Formula	Functional	Remark	Valence band maximum relative to the vacuum level [eV]	Conduction band minimum relative to the vacuum level [eV]
monolayer 1T-HfSe2	HSE06+D3(BJ)//r2SCAN+rVV10	a thin slab's edges, which may be those of its other face	-6.10	-4.78